With HSE, we obtain for a substitutional germanium impurity at the aluminum site neighboring a substitutional boron impurity at the aluminum site in AlN (in its lowest form at each charge) (remark: not checked against measurements) a relaxation volume in charge state -1 with the Fermi level at the valence band maximum of 3.3 Å3, a relaxation volume at charge -1, Fermi level at the bottom of the conduction band of -3.7 Å3, a gradient of formation energy against tensile biaxial strain, (001) plane, charge -1, p-type limit (EF at VBM) of -137 meV/%, a minimum ∂E_form/∂ε over orientations, uniaxial tension along [100] with lateral relaxation, charge state -1, Fermi level at Ev of -111 meV/% and an upper limit over orientations of the formation energy vs. tensile strain slope, uniaxial stress along [100], charge -1, Fermi energy at the valence band edge of 77 meV/%.

Calculations on a vacant oxygen site in theta-Al2O3 (in its lowest form at each charge) with DD-r²SCAN (remark: not checked against measurements) yield a relaxation volume in charge state -1 with the Fermi level at the valence band maximum of 0.9 Å3 and a relaxation volume at charge -1, Fermi level at the bottom of the conduction band of -6.3 Å3.

With r²SCAN, we obtain for Ir vacancy at an intrinsic stacking fault on the (111) plane of Ir [Fm-3m, cubic] a V_rel (far from the fault) of -5.4 Å3.

Calculations on a vacant oxygen site neighboring a substitutional nitrogen impurity at the oxygen site in bixbyite Sc2O3 (in the lowest form on its migration path) with r²SCAN (remark: a rival form or path lies close; not checked against measurements) yield a relaxation volume in charge state +1 with the Fermi level at the valence band maximum of 3.8 Å3 and a relaxation volume at charge +1, Fermi level at the bottom of the conduction band of 5.1 Å3.

Calculations on antimony at an interstitial site in β-Si3N4 [P6_3/m, hexagonal] (in the lowest form on its migration path) with HSE (remark: not checked against measurements) yield a relaxation volume in charge state +1 with the Fermi level at the valence band maximum of 7.5 Å3 and a relaxation volume at charge +1, Fermi level at the bottom of the conduction band of 9.7 Å3.

With HSE, we obtain for a vacant carbon site neighboring a substitutional nitrogen impurity at the carbon site in 3C-SiC [F-43m, cubic] (in the lowest form on its migration path) (remark: a rival form or path lies close; the pair may not be bound; not checked against measurements) a relaxation volume in charge state +2 with the Fermi level at the valence band maximum of -4.1 Å3 and a relaxation volume at charge +2, Fermi level at the bottom of the conduction band of -5.0 Å3.

With r²SCAN, we obtain for zinc at an interstitial site in CuAu-type In0.5Ga0.5As (an ordered alloy, in the lowest form on its migration path) (remark: a rival form or path lies close; not checked against measurements) a relaxation volume in charge state +2 with the Fermi level at the valence band maximum of 20.2 Å3 and a relaxation volume at charge +2, Fermi level at the bottom of the conduction band of 51.0 Å3.

With HSE, we obtain for oxygen at an interstitial site neighboring nitrogen on a lattice site in Si (in its lowest form at each charge) a relaxation volume in charge state -1 with the Fermi level at the valence band maximum of -10.2 Å3, a relaxation volume at charge -1, Fermi level at the bottom of the conduction band of -7.3 Å3, a biaxial strain coefficient of the defect formation energy ((001) plane, tensile positive), lowest value over all orientations, charge state -1, Fermi energy at the valence-band edge of 72 meV/%, a maximum dE_f/dε over defect orientations for biaxial tensile strain in the (001) plane, q = -1, EF at the VBM of 89 meV/%, a minimum ∂E_form/∂ε over orientations, uniaxial tension along [110] with lateral relaxation, charge state -1, Fermi level at Ev of -94 meV/% and an upper limit over orientations of the formation energy vs. tensile strain slope, uniaxial stress along [110], charge -1, Fermi energy at the valence band edge of 163 meV/%.